DFT results

Crystal  Symmetry  Case  Theory  Density of states within about 0.4 eV of the Fermi level [states/eV per atom]
CoZr5Sb3  P63/mcm  Ta replacing Zr (Ta_Zr) (17-fold site), 1 out of 20  r²SCAN  0.626
In4Cu4Pb5Mg  C2/m  -  GGA-PBEsol  0.390